Simulation summary

cubic antiperovskite Mg₃SbN was studied in AMSET without the carriers' screening of phonons (r2SCAN's bands fitted to HSE06's, with spin-orbit coupling), where its polar optical phonon (POP) fraction of intrinsic hole scattering at 900 K equals 98 %, its best-to-worst-axis S²σ ratio at 900 K from AMSET, at the hole concentration that maximises the best-axis S²σ equals 1.0, its doping-optimised p-type AMSET power factor along the most favourable axis at 900 K equals 12.7 μW/(cm K²), its electrical conductivity σ computed with AMSET for 10¹⁹ cm⁻³ hole doping at 900 K equals 31 S/cm and its hole mobility at p = 10¹⁹ cm⁻³ and 900 K (AMSET) equals 19 cm2/V·s.
Within AMSET without the carriers' screening of phonons (r2SCAN's bands fitted to HSE06's, with spin-orbit coupling), wurtzite magnesium telluride is found to have a polar optical phonon (POP) fraction of intrinsic hole scattering at 900 K of 91 %, a best-to-worst-axis S²σ ratio at 900 K from AMSET, at the hole concentration that maximises the best-axis S²σ of 1.0, a doping-optimised p-type AMSET power factor along the most favourable axis at 900 K of 9.3 μW/(cm K²), an electrical conductivity σ computed with AMSET for 10¹⁹ cm⁻³ hole doping at 900 K of 7 S/cm and a hole mobility at p = 10¹⁹ cm⁻³ and 900 K (AMSET) of 4 cm2/V·s.